Relaxed structures from a DFT study of SiHCl2 adsorbed on Si-terminated NbSi2(10-12) precovered with 3.9 N(CH3)2 per nm²

They can include metastable forms and reference structures, such as a clean host or a free molecule. Learned potentials proposed many of the starting structures, and made any amorphous part.

A slab (C12Cl2H37N6Nb27Si61), relaxed in rev-vdW-DF2 with the first 45 atoms held:
145
Lattice="14.3393 0 0 -4.658 10.7008 0 0 0 25" pbc="T T F"
Si 10.837 1.617 6
Si 6.56 2.243 6.037
Si -0.275 5.184 6
Si 9.787 5.81 6.037
Si 2.952 8.751 6
Si -1.325 9.377 6.037
Si 13.782 0.504 6.487
Si 2.67 4.071 6.487
Si 5.897 7.638 6.487
Nb 8.364 0.541 6.881
Si 4.105 1.081 6.863
Nb 11.592 4.108 6.881
Si 7.332 4.648 6.863
Nb 0.479 7.674 6.881
Si 10.559 8.215 6.863
Nb 0.284 2.986 7.313
Nb 3.511 6.553 7.313
Nb 6.738 10.12 7.313
Nb 1.702 0.082 7.744
Nb 4.929 3.648 7.744
Nb 8.156 7.215 7.744
Si 9.119 3.031 7.763
Si -1.993 6.598 7.763
Si 1.234 10.165 7.763
Si 12.238 1.901 8.138
Si 1.126 5.468 8.138
Si 4.353 9.035 8.138
Si 6.803 2.023 8.588
Si 2.526 2.649 8.626
Si 10.03 5.59 8.588
Si 5.753 6.216 8.626
Si -1.082 9.157 8.588
Si 8.981 9.783 8.626
Si 9.748 0.911 9.076
Si -1.364 4.478 9.076
Si 1.863 8.045 9.076
Nb 4.331 0.947 9.47
Si 0.071 1.487 9.451
Nb 7.558 4.514 9.47
Si 3.298 5.054 9.451
Nb 10.785 8.081 9.47
Si 6.525 8.621 9.451
Nb 10.589 3.393 9.901
Nb -0.523 6.96 9.901
Nb 2.704 10.526 9.901
Nb 12.016 0.489 10.297
Si 5.083 3.423 10.341
Nb 0.892 4.06 10.315
Si 8.314 6.992 10.323
Nb 4.116 7.622 10.275
Si -2.789 10.582 10.35
Si 8.205 2.3 10.7
Si 11.429 5.879 10.704
Si 0.329 9.44 10.714
Si 2.716 2.402 11.208
Si 12.836 3.051 11.18
Si 5.925 5.975 11.213
Si 1.735 6.682 11.166
Si 4.955 10.193 11.152
Si 9.163 9.545 11.292
Si 5.686 1.349 11.745
Si 8.974 4.878 11.711
Si -2.194 8.496 11.738
Nb 0.275 1.357 12.024
Nb 3.516 4.94 12.007
Nb 6.733 8.52 12.024
Si -0.574 5.345 12.149
Si 10.414 1.867 12.163
Si 2.603 8.961 12.16
Nb 9.83 7.326 12.423
Nb 3.344 0.231 12.545
Nb 6.572 3.786 12.483
Nb 7.986 0.817 12.782
Si 12.18 0.294 12.898
Nb 11.221 4.346 12.871
Si 4.42 7.368 12.858
Nb 0.076 7.987 12.858
Si 1.185 3.629 12.964
Si 7.399 6.25 13.117
Si 4.264 2.757 13.309
Si -3.665 9.864 13.252
Si -2.139 6.651 13.358
Si 8.835 3.179 13.526
Si 1.578 5.912 13.477
Si 1.089 10.316 13.515
Si 12.867 2.501 13.81
Si 5.025 9.773 13.777
N 10.149 8.624 14.521
N 5.471 3.329 14.602
H 8.076 9.1 14.639
H 4.558 5.255 14.712
N 1.11 7.022 14.841
N 9.902 3.827 14.853
H 2.9 8.18 14.891
H 9.231 5.831 14.955
Si 2.734 0.632 15.105
H 6.395 1.478 15.123
H -2.153 8.373 15.127
H 10.501 1.837 15.298
C 5.125 4.56 15.346
H 6.23 7.617 15.347
C 8.886 8.719 15.272
H -0.638 5.927 15.374
N 13.251 2.245 15.51
C -3.168 8.27 15.534
N 5.122 9.4 15.493
C 6.11 2.434 15.584
C 9.476 5.001 15.629
H 8.598 7.715 15.623
C 2.144 7.778 15.574
H 1.409 0.219 15.689
H 12.404 0.338 15.72
H 0.037 4 15.66
H 6.06 5.06 15.654
C 10.234 2.765 15.82
C 0.135 6.545 15.845
H 11.025 7.234 15.876
H 8.533 0.328 15.953
Cl 2.597 2.613 15.986
H 7.025 2.916 15.975
C 5.754 8.25 16.11
H 1.663 8.613 16.108
H 4.53 4.316 16.242
H 9.016 9.364 16.154
C 12.904 1.105 16.325
C -0.595 3.362 16.289
H 8.595 4.77 16.259
H 10.303 5.31 16.292
H 2.642 7.12 16.312
H -0.342 7.419 16.318
H 5.425 2.237 16.425
H 11.072 3.091 16.449
H -3.245 8.943 16.404
H 9.363 2.564 16.472
C 4.431 10.23 16.466
H 0.648 5.959 16.629
Cl -0.64 10.41 16.598
H -1.407 3.989 16.719
H 5.009 7.633 16.652
H 13.805 0.671 16.798
H 6.522 8.558 16.847
H 12.208 1.385 17.143
H 0.03 2.996 17.119
H 3.709 9.634 17.056
H 5.142 10.691 17.18

A slab (C12Cl2H37N6Nb27Si61), relaxed in rev-vdW-DF2 with the first 45 atoms held:
145
Lattice="14.3393 0 0 -4.658 10.7008 0 0 0 25" pbc="T T F"
Si 10.837 1.617 6
Si 6.56 2.243 6.037
Si -0.275 5.184 6
Si 9.787 5.81 6.037
Si 2.952 8.751 6
Si -1.325 9.377 6.037
Si 13.782 0.504 6.487
Si 2.67 4.071 6.487
Si 5.897 7.638 6.487
Nb 8.364 0.541 6.881
Si 4.105 1.081 6.863
Nb 11.592 4.108 6.881
Si 7.332 4.648 6.863
Nb 0.479 7.674 6.881
Si 10.559 8.215 6.863
Nb 0.284 2.986 7.313
Nb 3.511 6.553 7.313
Nb 6.738 10.12 7.313
Nb 1.702 0.082 7.744
Nb 4.929 3.648 7.744
Nb 8.156 7.215 7.744
Si 9.119 3.031 7.763
Si -1.993 6.598 7.763
Si 1.234 10.165 7.763
Si 12.238 1.901 8.138
Si 1.126 5.468 8.138
Si 4.353 9.035 8.138
Si 6.803 2.023 8.588
Si 2.526 2.649 8.626
Si 10.03 5.59 8.588
Si 5.753 6.216 8.626
Si -1.082 9.157 8.588
Si 8.981 9.783 8.626
Si 9.748 0.911 9.076
Si -1.364 4.478 9.076
Si 1.863 8.045 9.076
Nb 4.331 0.947 9.47
Si 0.071 1.487 9.451
Nb 7.558 4.514 9.47
Si 3.298 5.054 9.451
Nb 10.785 8.081 9.47
Si 6.525 8.621 9.451
Nb 10.589 3.393 9.901
Nb -0.523 6.96 9.901
Nb 2.704 10.526 9.901
Nb 12.021 0.501 10.313
Si 5.076 3.421 10.319
Nb 0.887 4.062 10.286
Si 8.324 7.002 10.329
Nb 4.128 7.636 10.297
Si -2.804 10.56 10.345
Si 8.211 2.292 10.703
Si 11.438 5.877 10.701
Si 0.333 9.418 10.708
Si 2.656 2.389 11.211
Si 12.825 3.064 11.161
Si 5.936 6.009 11.217
Si 1.731 6.628 11.162
Si 4.958 10.206 11.175
Si 9.165 9.545 11.3
Si 5.751 1.28 11.72
Si 8.938 4.911 11.716
Si -2.198 8.449 11.759
Nb 0.268 1.372 12.028
Nb 3.518 4.964 12.041
Nb 6.746 8.505 12.008
Si -0.608 5.343 12.142
Si 10.37 1.906 12.157
Si 2.539 9.027 12.208
Nb 6.559 3.795 12.39
Nb 3.349 0.19 12.516
Nb 9.83 7.318 12.463
Nb 0.112 7.963 12.799
Si 12.176 0.472 12.932
Nb 7.992 0.821 12.857
Si 1.223 3.833 12.904
Nb 11.201 4.399 12.852
Si 4.365 7.521 12.893
Si 4.171 2.706 13.057
Si 7.314 6.227 13.185
Si -3.653 9.868 13.232
Si 8.806 3.22 13.545
Si -2.052 6.647 13.484
Si 0.975 10.333 13.606
Si -1.114 2.939 13.788
Si 5.265 9.881 13.798
Si 2.065 6.543 13.852
N 10.09 8.667 14.506
H 8.048 9.278 14.508
N 6.753 0.387 14.844
N 9.896 3.907 14.838
H 5.905 2.343 14.981
Si 2.819 0.498 15.074
H 10.633 1.959 15.139
H 9.143 5.877 15.054
H -2.267 8.281 15.236
C 8.81 8.899 15.194
H 5.089 7.371 15.315
H 2.858 9.152 15.289
N 5.728 9.369 15.44
N -0.819 2.932 15.517
H -0.796 5.045 15.523
H 4.003 5.134 15.532
H 1.459 0.222 15.639
C 6.383 1.59 15.622
N 2.297 6.375 15.574
H 8.438 7.947 15.611
C -3.308 8.278 15.583
C 10.347 2.83 15.737
C 9.442 5.025 15.678
H 13.692 0.872 15.796
C 2.639 10.1 15.799
H 11.491 0.399 15.881
Cl 2.961 2.467 15.927
H 7.303 2.038 16.035
H 10.783 7.274 15.952
H 0.616 7.59 15.969
H 8.952 9.609 16.024
C 5.374 8.12 16.067
C -0.632 4.194 16.204
H 3.567 10.496 16.237
H 11.215 3.165 16.32
H 8.582 4.726 16.308
H 10.27 5.332 16.338
C 3.312 5.592 16.254
H 5.704 1.33 16.448
C -0.611 1.796 16.381
H 9.536 2.538 16.431
H -3.381 8.989 16.421
C 6.253 10.323 16.395
C 1.377 7.006 16.508
H 0.397 4.259 16.601
H 6.229 7.715 16.645
H 1.909 9.917 16.602
Cl -0.743 10.108 16.597
H 4.524 8.234 16.771
H 0.371 1.85 16.885
H 2.848 4.79 16.851
H 10.124 0.121 16.999
H 3.888 6.22 16.957
H -1.331 4.3 17.062
H 0.864 6.256 17.137
H 6.928 9.814 17.106
H 12.949 1.746 17.172
H 1.92 7.687 17.19

A slab (C12Cl2H37N6Nb27Si61), relaxed in rev-vdW-DF2 with the first 45 atoms held:
145
Lattice="14.3393 0 0 -4.658 10.7008 0 0 0 25" pbc="T T F"
Si 10.837 1.617 6
Si 6.56 2.243 6.037
Si -0.275 5.184 6
Si 9.787 5.81 6.037
Si 2.952 8.751 6
Si -1.325 9.377 6.037
Si 13.782 0.504 6.487
Si 2.67 4.071 6.487
Si 5.897 7.638 6.487
Nb 8.364 0.541 6.881
Si 4.105 1.081 6.863
Nb 11.592 4.108 6.881
Si 7.332 4.648 6.863
Nb 0.479 7.674 6.881
Si 10.559 8.215 6.863
Nb 0.284 2.986 7.313
Nb 3.511 6.553 7.313
Nb 6.738 10.12 7.313
Nb 1.702 0.082 7.744
Nb 4.929 3.648 7.744
Nb 8.156 7.215 7.744
Si 9.119 3.031 7.763
Si -1.993 6.598 7.763
Si 1.234 10.165 7.763
Si 12.238 1.901 8.138
Si 1.126 5.468 8.138
Si 4.353 9.035 8.138
Si 6.803 2.023 8.588
Si 2.526 2.649 8.626
Si 10.03 5.59 8.588
Si 5.753 6.216 8.626
Si -1.082 9.157 8.588
Si 8.981 9.783 8.626
Si 9.748 0.911 9.076
Si -1.364 4.478 9.076
Si 1.863 8.045 9.076
Nb 4.331 0.947 9.47
Si 0.071 1.487 9.451
Nb 7.558 4.514 9.47
Si 3.298 5.054 9.451
Nb 10.785 8.081 9.47
Si 6.525 8.621 9.451
Nb 10.589 3.393 9.901
Nb -0.523 6.96 9.901
Nb 2.704 10.526 9.901
Nb 12.019 0.489 10.296
Si 5.086 3.422 10.338
Nb 0.891 4.06 10.309
Si 8.312 6.993 10.326
Nb 4.118 7.623 10.274
Si -2.79 10.579 10.352
Si 8.205 2.3 10.698
Si 11.43 5.878 10.705
Si 0.327 9.438 10.715
Si 2.706 2.398 11.209
Si 12.832 3.049 11.175
Si 5.93 5.979 11.219
Si 1.737 6.678 11.15
Si 4.961 10.201 11.154
Si 9.162 9.545 11.303
Si 5.687 1.345 11.743
Si 8.967 4.878 11.712
Si -2.197 8.49 11.746
Nb 0.27 1.361 12.034
Nb 3.52 4.934 11.999
Nb 6.733 8.52 12.028
Si -0.576 5.352 12.144
Si 10.42 1.865 12.167
Si 2.602 8.957 12.158
Nb 9.829 7.321 12.433
Nb 3.348 0.224 12.539
Nb 6.564 3.785 12.486
Nb 7.981 0.813 12.778
Si 12.192 0.328 12.905
Nb 11.22 4.349 12.876
Si 4.41 7.366 12.858
Nb 0.077 7.977 12.859
Si 1.176 3.644 12.958
Si 7.403 6.244 13.129
Si 4.256 2.745 13.296
Si -3.667 9.862 13.268
Si 1.619 5.928 13.45
Si -2.135 6.651 13.379
Si 8.832 3.174 13.511
Si 1.089 10.313 13.513
Si 12.959 2.65 13.83
Si 5.011 9.762 13.783
N 10.133 8.621 14.543
N 5.437 3.329 14.603
H 4.506 5.246 14.701
H 8.056 9.106 14.663
N 1.138 7.001 14.824
N 9.896 3.753 14.867
H 2.857 8.253 14.915
H 9.243 5.756 15.019
Si 2.786 0.602 15.104
H 6.376 1.49 15.136
H 10.486 1.738 15.243
H -2.173 8.361 15.171
C 5.064 4.554 15.344
H -0.479 5.715 15.264
H 6.223 7.597 15.334
C 8.855 8.681 15.281
H 13.671 0.393 15.402
N 13.207 2.409 15.547
N 5.091 9.362 15.494
C 6.086 2.447 15.59
H 8.558 7.66 15.566
C 2.127 7.784 15.584
C -3.194 8.245 15.56
H 1.524 0.083 15.711
C 9.48 4.91 15.675
H 5.987 5.06 15.675
C 10.143 2.624 15.792
C 0.212 6.383 15.79
H 10.996 7.2 15.873
H 8.446 0.241 15.971
Cl 2.455 2.585 15.958
H 6.996 2.942 15.972
H -1.639 4.378 16.09
C 5.745 8.221 16.102
H 1.6 8.569 16.149
C 13.445 1.133 16.173
H 4.451 4.298 16.225
H 8.967 9.268 16.207
H 9.208 2.374 16.325
H 8.594 4.671 16.295
H 10.305 5.198 16.349
H 2.663 7.128 16.296
H -0.363 7.169 16.308
H 5.406 2.253 16.436
H -3.285 8.895 16.447
H 10.893 2.905 16.539
C -1.152 3.488 16.514
H 0.776 5.802 16.542
C 4.389 10.173 16.476
H 5.014 7.593 16.648
Cl -0.543 10.454 16.598
H 12.551 0.791 16.741
H -0.127 3.746 16.838
H 6.515 8.539 16.833
H -0.038 1.178 16.871
H 3.707 9.55 17.086
H 5.096 10.667 17.172
H 12.629 3.189 17.421

A slab (C12Cl2H37N6Nb27Si61), relaxed in rev-vdW-DF2 with the first 45 atoms held:
145
Lattice="14.3393 0 0 -4.658 10.7008 0 0 0 25" pbc="T T F"
Si 10.837 1.617 6
Si 6.56 2.243 6.037
Si -0.275 5.184 6
Si 9.787 5.81 6.037
Si 2.952 8.751 6
Si -1.325 9.377 6.037
Si 13.782 0.504 6.487
Si 2.67 4.071 6.487
Si 5.897 7.638 6.487
Nb 8.364 0.541 6.881
Si 4.105 1.081 6.863
Nb 11.592 4.108 6.881
Si 7.332 4.648 6.863
Nb 0.479 7.674 6.881
Si 10.559 8.215 6.863
Nb 0.284 2.986 7.313
Nb 3.511 6.553 7.313
Nb 6.738 10.12 7.313
Nb 1.702 0.082 7.744
Nb 4.929 3.648 7.744
Nb 8.156 7.215 7.744
Si 9.119 3.031 7.763
Si -1.993 6.598 7.763
Si 1.234 10.165 7.763
Si 12.238 1.901 8.138
Si 1.126 5.468 8.138
Si 4.353 9.035 8.138
Si 6.803 2.023 8.588
Si 2.526 2.649 8.626
Si 10.03 5.59 8.588
Si 5.753 6.216 8.626
Si -1.082 9.157 8.588
Si 8.981 9.783 8.626
Si 9.748 0.911 9.076
Si -1.364 4.478 9.076
Si 1.863 8.045 9.076
Nb 4.331 0.947 9.47
Si 0.071 1.487 9.451
Nb 7.558 4.514 9.47
Si 3.298 5.054 9.451
Nb 10.785 8.081 9.47
Si 6.525 8.621 9.451
Nb 10.589 3.393 9.901
Nb -0.523 6.96 9.901
Nb 2.704 10.526 9.901
Nb 12.019 0.489 10.297
Si 5.086 3.422 10.338
Nb 0.891 4.06 10.309
Si 8.312 6.993 10.326
Nb 4.118 7.623 10.274
Si -2.79 10.578 10.352
Si 8.204 2.3 10.698
Si 11.43 5.878 10.705
Si 0.327 9.438 10.715
Si 2.707 2.398 11.209
Si 12.832 3.049 11.175
Si 5.93 5.979 11.219
Si 1.737 6.678 11.15
Si 4.961 10.201 11.154
Si 9.162 9.545 11.304
Si 5.686 1.345 11.743
Si 8.967 4.879 11.712
Si -2.197 8.489 11.747
Nb 0.27 1.361 12.033
Nb 3.52 4.934 11.998
Nb 6.733 8.521 12.029
Si -0.576 5.352 12.143
Si 10.42 1.865 12.167
Si 2.602 8.957 12.158
Nb 9.829 7.321 12.433
Nb 3.348 0.224 12.54
Nb 6.564 3.785 12.487
Nb 7.981 0.813 12.778
Si 12.192 0.328 12.905
Nb 11.22 4.349 12.876
Si 4.411 7.364 12.859
Nb 0.077 7.977 12.86
Si 1.175 3.643 12.958
Si 7.403 6.245 13.129
Si 4.255 2.746 13.296
Si -3.666 9.861 13.268
Si 1.619 5.926 13.45
Si -2.135 6.65 13.379
Si 8.832 3.175 13.511
Si 1.089 10.313 13.514
Si 12.957 2.647 13.83
Si 5.011 9.762 13.781
N 10.134 8.62 14.545
N 5.437 3.33 14.602
H 4.504 5.246 14.702
H 8.058 9.105 14.667
N 1.137 6.999 14.824
N 9.898 3.753 14.867
H 2.858 8.25 14.914
H 9.245 5.756 15.022
Si 2.791 0.6 15.107
H 6.382 1.493 15.134
H 10.488 1.737 15.241
H -2.171 8.361 15.172
C 5.065 4.555 15.344
H -0.481 5.716 15.266
H 6.227 7.6 15.331
C 8.858 8.68 15.284
H 13.677 0.392 15.399
N 13.206 2.405 15.546
N 5.092 9.363 15.492
C 6.088 2.45 15.589
H 8.56 7.659 15.568
C 2.128 7.781 15.583
C -3.192 8.243 15.562
H 1.53 0.082 15.718
C 9.485 4.909 15.676
H 5.988 5.064 15.671
C 10.144 2.622 15.791
C 0.21 6.383 15.791
H 10.999 7.197 15.873
H 8.443 0.239 15.969
Cl 2.461 2.583 15.96
H 6.997 2.947 15.972
H -1.638 4.374 16.09
C 5.747 8.222 16.1
H 1.603 8.567 16.149
C 13.444 1.129 16.17
H 4.454 4.298 16.227
H 8.97 9.267 16.211
H 9.209 2.371 16.323
H 8.601 4.67 16.3
H 10.312 5.197 16.347
H 2.665 7.125 16.295
H -0.362 7.171 16.308
H 5.409 2.252 16.434
H -3.283 8.892 16.449
H 10.894 2.901 16.537
C -1.152 3.484 16.514
H 0.775 5.802 16.543
C 4.39 10.173 16.475
H 5.016 7.592 16.644
Cl -0.536 10.455 16.602
H 12.548 0.781 16.732
H -0.127 3.741 16.837
H 6.516 8.541 16.832
H -0.044 1.174 16.873
H 3.712 9.55 17.086
H 5.096 10.672 17.168
H 12.629 3.186 17.422

A slab (C12Cl2H37N6Nb27Si61), relaxed in rev-vdW-DF2 with the first 45 atoms held:
145
Lattice="14.3393 0 0 -4.658 10.7008 0 0 0 25" pbc="T T F"
Si 10.837 1.617 6
Si 6.56 2.243 6.037
Si -0.275 5.184 6
Si 9.787 5.81 6.037
Si 2.952 8.751 6
Si -1.325 9.377 6.037
Si 13.782 0.504 6.487
Si 2.67 4.071 6.487
Si 5.897 7.638 6.487
Nb 8.364 0.541 6.881
Si 4.105 1.081 6.863
Nb 11.592 4.108 6.881
Si 7.332 4.648 6.863
Nb 0.479 7.674 6.881
Si 10.559 8.215 6.863
Nb 0.284 2.986 7.313
Nb 3.511 6.553 7.313
Nb 6.738 10.12 7.313
Nb 1.702 0.082 7.744
Nb 4.929 3.648 7.744
Nb 8.156 7.215 7.744
Si 9.119 3.031 7.763
Si -1.993 6.598 7.763
Si 1.234 10.165 7.763
Si 12.238 1.901 8.138
Si 1.126 5.468 8.138
Si 4.353 9.035 8.138
Si 6.803 2.023 8.588
Si 2.526 2.649 8.626
Si 10.03 5.59 8.588
Si 5.753 6.216 8.626
Si -1.082 9.157 8.588
Si 8.981 9.783 8.626
Si 9.748 0.911 9.076
Si -1.364 4.478 9.076
Si 1.863 8.045 9.076
Nb 4.331 0.947 9.47
Si 0.071 1.487 9.451
Nb 7.558 4.514 9.47
Si 3.298 5.054 9.451
Nb 10.785 8.081 9.47
Si 6.525 8.621 9.451
Nb 10.589 3.393 9.901
Nb -0.523 6.96 9.901
Nb 2.704 10.526 9.901
Nb 11.986 0.495 10.28
Si 5.086 3.425 10.33
Nb 0.892 4.06 10.289
Si 8.316 7.01 10.311
Nb 4.124 7.627 10.305
Si -2.798 10.599 10.341
Si 8.218 2.291 10.749
Si 11.449 5.83 10.711
Si 0.321 9.461 10.723
Si 4.966 10.221 11.139
Si 12.835 3.077 11.192
Si 1.73 6.61 11.168
Si 9.163 9.586 11.208
Si 2.69 2.407 11.252
Si 5.96 5.998 11.294
Si 5.733 1.297 11.688
Si 8.985 4.93 11.719
Si -2.158 8.555 11.671
Nb 0.272 1.368 12.017
Nb 3.513 4.928 12.028
Nb 6.779 8.515 11.99
Si 10.506 1.831 12.187
Si -0.656 5.429 12.168
Si 2.602 8.986 12.163
Nb 6.615 3.742 12.446
Nb 9.831 7.378 12.352
Nb 3.363 0.216 12.507
Nb 0.116 7.965 12.794
Si 12.268 0.188 12.861
Si 1.105 3.8 12.904
Nb 11.273 4.43 12.938
Si 4.299 7.259 12.919
Nb 7.958 0.879 13.006
Si 4.248 2.684 13.153
Si 7.421 6.276 13.34
Si -3.628 9.82 13.324
Si 4.893 9.477 13.43
Si 9.053 3.289 13.541
Si -2.214 6.812 13.505
Si 1.026 10.29 13.502
Si 12.766 2.411 13.85
Si 1.757 6.139 13.798
N -2.325 10.379 14.584
H 7.256 1.296 14.763
H 1.361 1.564 14.807
Si 6.749 2.804 14.845
N 4.304 10.354 14.872
N -2.493 5.802 14.991
N 7.014 6.587 15.025
H -1.334 8.536 14.991
H 10.603 0.964 15.111
H 2.754 8.921 15.132
H 5.499 5.135 15.2
H 9.808 6.337 15.172
H 8.349 8.219 15.156
H 13.838 0.078 15.287
H 2.95 3.928 15.261
H -0.466 5.241 15.283
C 2.034 0.899 15.366
N 12.762 1.879 15.536
N 2.037 5.811 15.5
C -1.674 9.448 15.516
H 2.97 1.434 15.572
C 9.856 0.445 15.723
C 5.889 6.013 15.733
C 7.561 7.726 15.744
C 3.38 9.592 15.735
C 10.673 6.128 15.816
H 5.057 6.748 15.804
C -1.318 5.627 15.856
H 6.771 8.478 15.953
H -0.786 9.924 15.966
C 13.279 0.628 16.058
H 11.445 3.408 16.13
C 2.595 4.594 16.059
H 1.174 7.638 16.097
H 1.568 0.628 16.328
H 9.267 1.185 16.283
Cl 5.254 2.192 16.299
H -1.037 6.596 16.303
H -2.373 9.152 16.323
H 2.732 10.287 16.295
Cl 8.109 3.512 16.398
H 5.71 10.484 16.445
H 7.8 10.678 16.408
H 10.411 5.278 16.466
C 1.682 6.766 16.535
H 10.873 7.011 16.455
H 3.96 8.986 16.456
C 12.044 2.603 16.573
H 1.837 4.049 16.659
H 3.452 4.812 16.723
H -1.538 4.939 16.681
H 7.981 7.404 16.716
H 6.172 5.715 16.759
H 13.946 0.807 16.921
H 11.356 1.929 17.114
H 2.581 7.114 17.08
H 12.737 3.02 17.329
H 1.009 6.306 17.284

A slab (C12H36N6Nb27Si60), relaxed in rev-vdW-DF2 with the first 45 atoms held:
141
Lattice="14.3393 0 0 -4.658 10.7008 0 0 0 25" pbc="T T F"
Si 10.837 1.617 6
Si 6.56 2.243 6.037
Si -0.275 5.184 6
Si 9.787 5.81 6.037
Si 2.952 8.751 6
Si -1.325 9.377 6.037
Si 13.782 0.504 6.487
Si 2.67 4.071 6.487
Si 5.897 7.638 6.487
Nb 8.364 0.541 6.881
Si 4.105 1.081 6.863
Nb 11.592 4.108 6.881
Si 7.332 4.648 6.863
Nb 0.479 7.674 6.881
Si 10.559 8.215 6.863
Nb 0.284 2.986 7.313
Nb 3.511 6.553 7.313
Nb 6.738 10.12 7.313
Nb 1.702 0.082 7.744
Nb 4.929 3.648 7.744
Nb 8.156 7.215 7.744
Si 9.119 3.031 7.763
Si -1.993 6.598 7.763
Si 1.234 10.165 7.763
Si 12.238 1.901 8.138
Si 1.126 5.468 8.138
Si 4.353 9.035 8.138
Si 6.803 2.023 8.588
Si 2.526 2.649 8.626
Si 10.03 5.59 8.588
Si 5.753 6.216 8.626
Si -1.082 9.157 8.588
Si 8.981 9.783 8.626
Si 9.748 0.911 9.076
Si -1.364 4.478 9.076
Si 1.863 8.045 9.076
Nb 4.331 0.947 9.47
Si 0.071 1.487 9.451
Nb 7.558 4.514 9.47
Si 3.298 5.054 9.451
Nb 10.785 8.081 9.47
Si 6.525 8.621 9.451
Nb 10.589 3.393 9.901
Nb -0.523 6.96 9.901
Nb 2.704 10.526 9.901
Nb 12.017 0.498 10.309
Si 5.079 3.423 10.312
Nb 0.89 4.067 10.289
Si 8.325 7 10.341
Nb 4.127 7.638 10.299
Si -2.798 10.557 10.321
Si 8.21 2.29 10.717
Si 11.437 5.873 10.716
Si 0.336 9.424 10.703
Si 2.705 2.434 11.222
Si 12.827 3.065 11.168
Si 5.941 6.013 11.214
Si 1.737 6.629 11.17
Si 4.952 10.211 11.192
Si 9.154 9.55 11.308
Si 5.724 1.329 11.738
Si 8.948 4.913 11.723
Si -2.201 8.446 11.779
Nb 0.294 1.391 12.016
Nb 3.535 4.955 12.034
Nb 6.745 8.512 12.01
Si -0.636 5.373 12.131
Si 10.375 1.892 12.178
Si 2.528 9.025 12.203
Nb 3.346 0.213 12.405
Nb 6.548 3.804 12.388
Nb 9.839 7.325 12.474
Nb 0.103 7.955 12.795
Si 12.196 0.395 12.916
Nb 7.981 0.819 12.881
Si 1.192 3.874 12.903
Nb 11.213 4.39 12.874
Si 4.342 7.473 12.895
Si 4.112 2.65 13.172
Si 7.313 6.233 13.186
Si -3.673 9.893 13.188
Si 8.792 3.229 13.561
Si -2.045 6.655 13.558
Si 0.933 10.331 13.575
Si -1.189 2.827 13.786
Si 1.93 6.353 13.832
Si 5.148 9.75 13.801
N 10.157 8.787 14.564
H 8.046 9.083 14.597
N 9.895 3.926 14.848
N 6.689 0.338 14.864
H 5.889 2.304 15.035
H 9.172 5.914 15.019
H 10.565 1.955 15.184
H -2.127 8.693 15.17
H 0.34 0.862 15.288
H 3.904 4.788 15.253
H 5.087 7.251 15.323
C 8.884 8.944 15.285
H 2.743 9.069 15.254
N 5.646 9.278 15.444
N -0.737 2.655 15.484
N 2.256 6.07 15.531
C -3.134 8.671 15.605
C 6.242 1.485 15.674
C 9.491 5.084 15.661
H 11.429 0.316 15.847
H 1.328 2.24 15.813
C 10.294 2.841 15.766
C 2.485 9.988 15.799
C 0.326 1.766 15.911
H -1.504 4.579 15.904
H 8.689 8.033 15.879
H 8.933 9.801 15.979
C 3.245 5.148 16.056
H 0.715 7.373 16.119
C 5.358 8.008 16.074
H 0.23 4.379 16.241
H -3.255 7.728 16.164
H 7.093 1.859 16.27
C -0.752 3.871 16.285
H 8.66 4.819 16.343
H 10.354 5.419 16.263
H -3.223 9.515 16.315
H 3.371 10.34 16.349
H 5.426 1.189 16.361
H 9.456 2.582 16.443
H 11.157 3.146 16.373
C 6.171 10.259 16.375
H 2.767 4.264 16.527
H 1.683 9.756 16.524
C 1.497 6.743 16.57
H 6.244 7.636 16.628
H 3.87 5.638 16.827
H 4.518 8.077 16.797
H 10.039 0.085 16.951
H 0.187 1.473 16.969
H 6.83 9.763 17.109
H 1.008 6.017 17.248
H 2.154 7.38 17.194
H -0.973 3.642 17.346
